A free-standing 2D crystal of InSb₃S₆ (space group Cmc2₁, orthorhombic) (1L) was studied in r²SCAN+D3(BJ) (remark: doubtful: two programs disagree under rVV10), where its hole effective mass (harmonic mean over directions) equals 1.469 m_e.
The (010) surface of Pb3SnSSe3 (space group Cm) (4.2 Å film) was studied in DFT-PBEsol, where its conduction band minimum below the vacuum level equals 3.3 eV.
Within SevenNet-l3i5 (machine-learned potential), Zn substituting for Al (site 2 of 2) in Al2B4N5As (space group R3) (1 in 8) is found to have a substitution energy of 1.7 eV.
A neutral H interstitial defect (Hᵢ) in Cs₃SO₄F (space group P4̄3m, cubic) (36-atom host supercell) was studied in DFT-HSE06 (remark: doubtful: differences from other cells or methods may come from unequal k-meshes, smearings or other settings), where its maximum local spin moment equals 0.377 Bohr magnetons.